MACE-MPA-0 (machine-learned potential) gives ZnMg2O3 in No. 15 an enthalpy of formation of -2.37 eV per atom. hybrid DFT (HSE06) predicts that the neutral V_S defect (next to 2 Pt and 1 S) in PdPtS4 in No. 14 (24 atoms per supercell) has a calculated largest gap near E_F of 0.543 eV and a calculated energy gap between occupied and unoccupied states of 0.543 eV.